Computed values

DFT (r2SCAN) gives Ca4CdTe5 [I4/mmm] a formation energy from the elements of -1.60 eV/atom.

PET-OMat-S (machine-learned potential) gives NbIrCoAl [F-43m] a formation energy from the elements of -0.55 eV/atom.

DFT (PBEsol) gives Li2Ag2SeTe [P-6m2] a formation energy from the elements of -0.49 eV/atom.

DFT (r2SCAN) predicts that Zr2AuAg [Cmmm] has a formation energy from the elements of -0.27 eV/atom.

Experiment gives TiAl (P4/mmm) a formation enthalpy of -74.5 kJ/mol. hybrid DFT (HSE06) predicts that TiAl [Pnma] (remark: doubtful: it includes the strain energy of another functional's geometry) has a formation energy from the elements of -0.43 eV/atom.

SevenNet-l3i5 (machine-learned potential) predicts that Sn<sub>3</sub>Ge<sub>4</sub>S<sub>3</sub>Se<sub>4</sub> [R3m] has a formation energy from the elements of -0.30 eV/atom.

LAK gives half-Heusler ScPtSb [F-43m] a formation energy from the elements of -1.27 eV/atom.

r2SCAN+SOC predicts that InGa2AlP4 [I-42m] has a formation energy from the elements of -0.53 eV/atom.

DFT (r2SCAN) gives BaPtAuGe<sub>2</sub> [I-4m2] a formation energy from the elements of -0.60 eV/atom.

BEEF-vdW predicts that NbW<sub>3</sub>CN<sub>3</sub> [P-6m2] has a formation energy from the elements of -0.38 eV/atom.

DFT (PBEsol) predicts that FeNi2Ag [R-3m] has a formation energy from the elements of 0.16 eV/atom.

DFT (PBEsol) gives Lu6In2O [Fm-3m] a formation energy from the elements of -0.88 eV/atom.